Calculated properties

| compound | space group | case | theory | theoretical widest gap near the Fermi level [eV] | theoretical gap between filled and empty levels [eV] | experiment |
|---|---|---|---|---|---|---|
| Cs4HF3 | Pm-3m, cubic | Cl replacing F (Cl_F), 1 in 12 | DFT-HSE06 | 3.997 | 3.997 | - |
| Ta2O5 | Cmmm, orthorhombic | H replacing O (H_O) (site 3 of 3), 20% H | DFT-HSE06 | 3.036 | 0.000 | undoped Ta2O5 (phase not stated): band gap 4.0 eV |
| Hg2Zn4SeTe5 | P3m1, trigonal | neutral Te vacancy (V_Te) (site 1 of 5), 36-atom cell | revM06 | 2.564 | 2.564 | - |
| Cd3Se2Te | Fdd2 | neutral Te vacancy, 24-atom cell | DFT-HSE06 | 1.603 | 1.603 | - |
| MgY2HfO6 | P2_1/c, monoclinic | N replacing O (N_O) (site 3 of 3), 1 in 24 | DFT-r2SCAN | 3.173 | 1.474 | - |
| Cd2Zn3S3Se2 | Imm2, orthorhombic | neutral Se vacancy (V_Se) (next to 4 Zn), 30-atom cell | DFT-HSE06 | 2.219 | 2.219 | - |
| GaSF | - | Sn substituting for Ga in a sheet, 1 in 12 | DFT-PBEsol | 1.931 | 0.359 | - |
| Sr4GeTeI2 | P2/m | neutral I interstitial, 32-atom cell | DFT-HSE06 | 0.809 | 0.000 | - |